DFT-LDA gives CuAgCd4Ga2Se8 (Pm) (remark: doubtful: it includes the strain energy of another functional's geometry) a formation energy referenced to the Pmn21 phases of AgCd$_2$GaSe$_4$ and CuCd$_2$GaSe$_4$ of 2.521 meV per atom.